crystal; space group; theory; result
Ag6HgGa; P4/mmm, #123; PET-MAD-S 1.6 (machine-learned potential); "elastic constant C44 32.22 GPa; Poisson's ratio (Hill average) 0.377; longitudinal speed of sound in a polycrystal 3.190 km/s; transverse speed of sound in a polycrystal 1.416 km/s; elastic Debye temperature 182.8 K"
La2Ir3NiP4; P-4m2, #115; r²SCAN; "lattice constant a 4.219 Å; lattice constant c 9.467 Å; density 10.22 g/cm³"